First-principles data

* breaking of the Si–Cl bond in SiCl(OH)2-Cl by aqueous OH⁻, 1 M etchant, +3 explicit H2O, direct reaction, no adduct formed: PBE0-D3(BJ)/SMD//B3LYP-D4 (remark: this method missed its lab check; the change with temperature is unreliable) log10 of the pseudo-first-order Eyring rate constant per bond in s⁻¹ at 80 °C and 1 mol/L etchant 4.7
* CaF2(111), reaction Ca(CH3)* + F* + Al(CH3)3(g) → Ca(CH3)2* + AlF(CH3)2(g) at a top Ca atom (originally bonded to 7 F), 1.52 nm² cell: rev-vdW-DF2//r2SCAN+rVV10 (remark: not checked against measurements) reaction energy of ligand uptake 1.05 eV
* NiSi (Pnma), stoichiometric composition: r2SCAN + transition-state theory with r2SCAN vibrations (remark: this method missed its lab check on diffusion in compounds; a lower path may exist) -d ln D/d(1/kBT) at 300 °C, D being the net-transport (not tracer) diffusivity of Ni along b 3.35 eV, log₁₀(Db / cm² s⁻¹) for net Ni transport at 100 °C (non-tracer) -44.9, log₁₀(Db / cm² s⁻¹) for net Ni transport at 300 °C (non-tracer) -29.1, log₁₀(Db / cm² s⁻¹) for net Ni transport at 400 °C (non-tracer) -24.7, D0 of Ni for net transport (not tracer), ∥ b 2 cm²/s, ΔV* for Ni diffusion ∥ b (net transport, not tracer) 0.77 atomic volumes
* ligand-exchange pathway from WOF4 + AlCl3 to WOClF3 + AlCl2F in the gas phase: collision-limit rate theory on PBE0-D3(BJ)//ωB97X-D3(BJ) (remark: not checked against measurements; no saddle was found, and the real rate may be far lower) upper limit to log₁₀ k at 100 °C (high-pressure limit, k in cm³ molecule⁻¹ s⁻¹) -9.7, upper limit to log₁₀ k at 200 °C (high-pressure limit, k in cm³ molecule⁻¹ s⁻¹) -9.6, upper limit to log₁₀ k at 300 °C (high-pressure limit, k in cm³ molecule⁻¹ s⁻¹) -9.6, upper limit to log₁₀ k at 400 °C (high-pressure limit, k in cm³ molecule⁻¹ s⁻¹) -9.6
* gaseous AlBr2I⁻, doublet, anion of: dibromoiodoaluminium: ωB97X-D3(BJ) Al Hirshfeld charge 0.06 e, Hirshfeld partial charge on each bromine atom -0.35 e, I Hirshfeld charge -0.35 e, integrated spin density on the Al atom (Hirshfeld partitioning) 0.70, Hirshfeld spin density on each bromine atom 0.09, integrated spin density on the I atom (Hirshfeld partitioning) 0.12
* SiH⁻ formation by electron attachment to gas-phase SiHF with loss of a neutral fluorine atom: PBE0-D3(BJ)//ωB97X-D3(BJ) (remark: not checked against measurements) thermodynamic threshold energy at 0 K 4.61 eV
* wurtzite GaN with Y on 16.7% of the cation sites, stress-free, one quasi-random Ga40Y8N48 cell: DFT-PBEsol (remark: not checked against measurements) cell length a 3.287 Å, lattice parameter c 5.250 Å
* free-standing TiO2 in the rutile structure (P42/mnm, (101) slab, thickness = 6 cation layers), under +2% biaxial strain, clean surfaces: HSE06 on r2SCAN+rVV10 geometries (remark: not checked against measurements; these methods wrongly put other TiO2 phases below rutile) energy relative to the bulk rutile (P42/mnm) phase without strain 317.1 meV per cation, energy of the equally strained crystal that it was cut from relative to the bulk rutile (P42/mnm) phase without strain 33.6 meV per cation
* m-HfO2, N–Sn complex (N_i–Sn_Hf), charge -1, on the O site with 3 Hf at 2.04 to 2.14 Å, atom: O with 2 Hf at 2.01 to 2.06 Å and 1 Sn at 2.19 Å, 2.2 Å from the defect: r2SCAN ΔSCF (remark: such values missed their lab check) oxygen 1s core-electron binding energy minus its value at the same site in the defect-free lattice -0.39 eV, O 1s core-level shift with respect to the site-averaged pristine bulk value -0.63 eV, initial-state term of ΔEB(O 1s) (defective minus perfect crystal, same site) -0.30 eV, final-state contribution to the O 1s core-level shift relative to the same site in the perfect crystal -0.09 eV
* amorphous Al2O3 with 7.2 F per nm², C atom (bonded to 3 H and N; one of 6 alike) of intact adsorbed SiH(NMe2)3, coverage 0.90 per nm²: PBEsol ΔSCF on r2SCAN+rVV10 geometries (remark: its lab check passed, but had no case like this; one small patch, and a learned potential made the glass; the surface is metastable, as it has a lower form) C 1s BE (vs. E_vac of the adsorbate-free surface, one-point calibration to experiment) 291.98 eV
* interstitial H near the interface of SiO2 on the polar faces of 4H-SiC, 1.0 Å into the 4H-SiC from interface 1, the Si face, (0001), of 4H-SiC against SiO2, bonded to 1 C + 1 Si at charge +1, bonded to 3 Si at charge -1, Fermi level at the VBM of 4H-SiC, against H2 molecules: HISS (remark: one site in one model; its depth differs with its charge; not checked against measurements) formation energy, charge state -1 4.55 eV
* ZnGaInO4 (P2/m), In vacancy (V_In), with an ordered cation distribution, In sublattice site surrounded by 6 O at 2.19 Å on average, net spin moment 1 μB when the charge is -2 and 0 μB when it is -3: HISS (remark: this method missed its lab check) (−2/−3) triple acceptor level above the valence band 2.06 eV, (−2/−3) triple acceptor level below the conduction band 1.99 eV
* gaseous CBr2I2, name: dibromodiiodomethane: ωB97M-V//ωB97X-D3(BJ) I 5p weight in the excess-electron MO of the relaxed anion 48 %, C 2p weight in the excess-electron MO of the relaxed anion 19 %, C 2s weight in the excess-electron MO of the relaxed anion 16 %, Br 4p weight in the excess-electron MO of the relaxed anion 12 %, root-mean-square radius of the excess electron's orbital at the optimized anion geometry 2.4 Å
* (001)-oriented ferroelectric BaTiO3 film (P4mm) sandwiched between short-circuited nickel-terminated NiAl(001) electrodes, 16 cation planes thick, ending in TiO2 below and BaO above, CsCl-type NiAl strained to fit the film, abrupt single-domain model, polarized toward the top interface, reached by spontaneous reversal from the opposite polarity, planes counted from the interface that the polarization points away from: r2SCAN+rVV10 (remark: not checked against measurements) out-of-plane polar cation–anion displacement δz in cation plane 13 0.14 Å, out-of-plane polar cation–anion displacement δz in cation plane 14 0.12 Å, out-of-plane polar cation–anion displacement δz in cation plane 15 0.14 Å, out-of-plane polar cation–anion displacement δz in cation plane 16 0.11 Å
* cyclo[C(CHCH2)CHCHCHCHCH]* + * → cyclo[C(CHCH)CHCHCHCHCH]* + H* over Ru(10-11): rev-vdW-DF2 (remark: not checked against measurements) ΔE of reaction with adsorbates at infinite separation -0.22 eV
* neutral O atom interacting with a neutral Zn atom in vacuum, for the lowest-energy unrestricted determinant found: scalar-relativistic r2SCAN N↑ − N↓ at 0.9 Å separation 0.00, N↑ − N↓ at 1 Å separation 0.00, N↑ − N↓ at 1.1 Å separation 0.00, N↑ − N↓ at 1.2 Å separation 0.00, N↑ − N↓ at 1.3 Å separation 0.00, N↑ − N↓ at 1.4 Å separation 0.00